Calculated properties

1. KTlSeS [Ima2], +2.25% uniaxial strain along [010]: PBEsol (remark: without LO-TO splitting) highest phonon wavenumber at q = 0 (without LO–TO splitting) 267 1/cm
2. TiOsTe [F-43m]: PBEsol (remark: without LO-TO splitting) highest phonon wavenumber at q = 0 (without LO–TO splitting) 229 1/cm
3. vanadium(IV) telluride [P-6m2]: r²SCAN+rVV10 (remark: without LO-TO splitting) highest phonon wavenumber at q = 0 (without LO–TO splitting) 302 1/cm
4. La3Au3SbAs2H3 [R3]: r2SCAN (remark: without LO-TO splitting) highest phonon wavenumber at q = 0 (without LO–TO splitting) 1309 1/cm
5. In2GaAlP4 [P3m1], at 4 GPa: GFN1-xTB (tight binding) (remark: without LO-TO splitting) highest phonon wavenumber at q = 0 (without LO–TO splitting) 413 1/cm
6. CrCu3 [Pm-3m]: r2SCAN (remark: not the ground state; without LO-TO splitting) highest phonon wavenumber at q = 0 (without LO–TO splitting) 264 1/cm
7. chromium monophosphide [I4_1md]: CHGNet 0.3.0 (machine-learned potential) (remark: without LO-TO splitting) highest phonon wavenumber at q = 0 (without LO–TO splitting) 338 1/cm
8. Au5Ag [Cmmm], -1% uniaxial strain along [010]: r2SCAN (remark: without LO-TO splitting) highest phonon wavenumber at q = 0 (without LO–TO splitting) 146 1/cm